| formula | system | method | ionization potential (IP) [eV] | observed |
|---|---|---|---|---|
| zinc oxide (112̄0) surface | 9.9 Å slab | PBEsol | 6.2 | ZnO (P63mc): ionisation energy = 7.82 eV (photothreshold) |